Computed values

1. amorphous MoO3 with 4.1 OH per nm² (a model of molybdenum's native oxide) versus amorphous SiO2 with 4.1 OH per nm², initial uptake of bis(cyclopentadienyl)dihydridomolybdenum with no inhibitor, precursor at 10 Pa: transition-state theory on HSE06-D3(BJ)//r2SCAN+rVV10 (no better than guessing on published processes) (remark: r2SCAN+rVV10 missed its lab check on sticking probabilities; first steps on ideal surfaces, not a film's selectivity; one patch of a glass that a learned potential made; the limits are for a further step that takes 1 s or no time; the slab has a lower form; this approach missed its lab check on selectivity; uptake on SiO2 may be too high; uptake on oxidised Mo is rough) lower bound of log10 of the oxidized-Mo-to-SiO2 uptake-rate ratio at 350 °C -5.1